First-principles data

With GGA-PBEsol, we obtain for Rb2ScInI4Br2 (#2) a volume of 40.1 Å³ per atom.

With SCAN, we obtain for Ga3P2As (#119) (-2% (001) biaxial strain) a volume of 20.5 Å³ per atom.

With LDA, we obtain for Zr2CSb (#166) a volume of 17.5 Å³ per atom.

With PET-MAD-S 1.6 (machine-learned potential), we obtain for CaCu2Zn2 (I4/mmm) a volume of 17.3 Å³ per atom.